{"compound": "tetradymite (Bi₂Te₂S)", "space_group": "R3̄m", "system": "Ni at the Bi position (Ni_Bi)", "method": "r2SCAN+rVV10 with HSE06 band edges", "unpaired electron count at charge +1": 0.00, "unpaired electron count at charge 0": 1, "unpaired electron count at charge -1": 2}
{"compound": "Ba2Cd2Sb3", "space_group": "C2/m", "system": "(010) surface, ending in Ba2Cd2Sb3 over Ba2Cd2Sb3, from the bulk band edges", "method": "HSE06 hybrid DFT", "ionization potential [eV]": 3.60}
{"compound": "Zn₄P₆N₁₂Se", "space_group": "I4̄3m", "system": "(211)-oriented surface, terminated by half a layer of N, with 2 P beneath, from the bulk band edges", "method": "HSE06 hybrid DFT", "EA [eV]": 1.88}
{"compound": "4H-SiC", "space_group": "P6₃mc", "system": "Mo at the C position (Mo_C), site 2b at 1/3 2/3 0.44, in the growth that favours it most", "method": "r2SCAN with HSE06 band edges", "remark": "further charges may be stable", "formation energy for EF in the middle of the band gap [eV]": 8.44}